| compound | space group | theory | density of states within about 0.2 eV of the Fermi level [states/eV per atom] |
|---|---|---|---|
| Al₄Ni₅Ge | P4/mmm | hybrid DFT (HSE06) | 0.269 |